{"formula": "monoclinic HfO2", "case": "Ta_Hf-H_i associate, spin-polarized, total moment 0 μB at charge state +2 and 1 μB at charge state +1, not the lowest-energy structure but a metastable one at charge state +1", "xc": "r2SCAN", "remark": "one charge is never the lowest (negative U); the pair isn't bound at some charges; this method missed its lab check", "charge-state transition level (+2/+1) referenced to the VBM [eV]": 3.67, "charge-state transition level (+2/+1) under the CBM [eV]": 0.91}
{"formula": "H interstitial near the Al2SiO5/GaN(0001) interface", "case": "Ga-face (0001) GaN/amorphous Al2SiO5 interface 1, 5.0 Å on the a-Al2SiO5 side, bonded to 1 O in charge state +1, to 1 Si in charge state -1", "xc": "r2SCAN", "remark": "one site in one model; a metastable level in HSE06; the H stays a proton, with its electrons on the stack's own atoms; the same calculation in HSE06 missed its lab check", "E(0/-1) − E_V, with E_V of GaN [eV]": 0.58}
{"formula": "pristine β-Si3N4(0001)", "case": "Si atom (bonded to 3 H and Si; 2.1 Å above the adsorbate-free surface's top heavy atom) of intact adsorbed Si2H6, adsorption density 0.67 nm⁻²", "xc": "r2SCAN on r2SCAN+rVV10 geometries", "remark": "the surface is metastable, as it has a lower form; at best metastable, as a reacted form is lower", "net Bader charge of the silicon atom in the ground state [e]": 1.56, "QTAIM charge of Si in the presence of the core hole, including the hole's charge [e]": 0.87, "Bader electrons gained by the adsorbate upon core-hole creation (overestimates the charge transfer)": 0.26}
{"formula": "SiO2/4H-SiC(11-20)", "case": "Si atom (bonded to 2 O at 1.62 to 1.74 Å and 2 C at 1.86 to 1.88 Å; 1.9 Å from the defect's centre; 0.7 Å into the 4H-SiC from the interface) at a C vacancy (charge 0; 0.8 Å into the 4H-SiC from the interface) in a stack", "xc": "HSE06 ΔSCF", "remark": "atoms' shifts narrowly missed their lab check; one small model of the interface; atoms move off their sites; the frozen core made Si's shifts 12% too large in test molecules", "Si 2p binding energy shift with respect to the average in the interior of defect-free 4H-SiC [eV]": 1.56}